When a single Al atom adsorbed on the Se side of free-standing 2H Janus MoSSe monolayer is calculated with HSE06 (remark: the spin is unsure; may be a broken-symmetry spin state; such sites, shapes and spins missed their lab check), the net magnetic moment from spin at q = -1 is 0.0 Bohr magnetons.
When aluminum incorporated on the silicon sublattice complexed with a vacant oxygen site in tetragonal HfSiO<sub>4</sub> [I4<sub>1</sub>/amd] (lowest-energy configuration for each charge state) is calculated with HSE06 (remark: the pair may not be bound; the supercell may bias an open shell's anisotropy; not checked against measurements), the (0/-1) charge transition level above the VBM at -1.5% hydrostatic volume change is 4.146 eV, the (0/-1) charge transition level above the VBM at +1.5% hydrostatic volume change is 4.176 eV, the CTL (0/-1) referenced to the valence band edge, -2% in-plane biaxial strain on (001) is 4.133 eV, the CTL (0/-1) referenced to the valence band edge, +2% in-plane biaxial strain on (001) is 4.183 eV, the Fermi level above E<sub>V</sub> at which the stable charge state changes between 0 and -1, for the lowest-energy defect orientation at -1% strain under uniaxial stress along [100] is 4.145 eV and the Fermi level above E<sub>V</sub> at which the stable charge state changes between 0 and -1, for the lowest-energy defect orientation at +1% strain under uniaxial stress along [100] is 4.167 eV.
When migration of the hydrogen interstitial in tetragonal Nb<sub>4</sub>N<sub>3</sub> [I4/mmm] (highest-energy TS for 3D migration, H neighbors: 1 N) is calculated with r2SCAN, the d<sub>min</sub>(H-N) is 1.04 angstrom, the shortest distance from H to any N site of the undistorted host lattice is 1.01 angstrom and the H jump distance is 5.35 angstrom.
We ran r2SCAN on S diffusion along the coincidence interface of Cu(111) with N-terminated TiN(111) (matched at 4:3 surface cells, rotated by 30°, TiN strained by -2.4% and -2.4%) (remark: this method missed its lab check; an idealized interface) and found that its energy penalty for substitutional occupancy by S relative to its most stable state there is 0.05 eV and its energy of the S–vacancy pair on the Cu lattice sites above the S ground-state configuration there is 0.00 eV.
We ran PBEsol (partly with r2SCAN force constants) + T-matrix and Boltzmann transport on Rh on C's site in 4H-SiC [P63mc] (4H polytype, quasi-cubic (k) C site, charge -1, Rh relaxed off the site, no free-carrier scattering, averaged over directions) (remark: the same calculation in r2SCAN missed its lab check on dopants that give free carriers; the defect's scattering is probably a little low; rough, as it's largely extrapolated to long waves; from a small supercell, whose images affect the defect strongly) and found that its κ<sub>L</sub> at 300 K with 1 × 10²¹ defects/cm³ is 45.7 W m⁻¹ K⁻¹.
We ran ωB97M-V//ωB97X-D3(BJ) on gaseous Mn(SiH3)(CO)4 (name: tetracarbonyl(silyl)manganese) and found that its Mn 3d component of the MO emptied upon vertical ionization is 80 %, its O 2p component of the MO emptied upon vertical ionization is 9 %, its C 2p component of the MO emptied upon vertical ionization is 6 % and its rms radius of the hole orbital for vertical ionization is 1.4 angstrom.
We ran r2SCAN ΔSCF on r2SCAN+rVV10 geometries on a surface Ta atom (bonded to 5 O, and to N of the adsorbate; 3.7 Å below the adsorbate-free surface's top heavy atom) beside intact adsorbed pyridine on amorphous Ta2O5 with 4.7 OH per nm² (coverage 0.79 per nm²) (remark: its lab check passed, but had no case like this; one small patch, and a learned potential made the glass; the surface is metastable, as it has a lower form; its calibration, in a metal, may not carry over; less sure for a transition metal in a compound) and found that its Ta 4f7/2 core ionization energy (relative to the vacuum level of the surface with no adsorbate, calibrated using one experimental peak) is 30.80 eV.
We ran r2SCAN on an O atom (bonded to 2 In and 2 Zn; 3.21 Å from the defect) at an O vacancy holding one H (charge -1; as H on metal; the missing O was bonded to 2 In and 1 Zn; nearest metals In at 1.5 Å, In at 1.8 Å, Zn at 2.1 Å, Ga at 3.3 Å and Zn at 3.5 Å) in amorphous InGaZnO4 of low density (5.24 g/cm³) (remark: such values missed their lab check; a learned potential made the glass; it may ionize in a larger cell; metals trap two of the electrons, and in HSE06 such forms are almost never as stable as charge +1) and found that its ¹⁷O quadrupole coupling constant (C_Q) is -3.84 MHz and its EFG asymmetry parameter η is 0.35.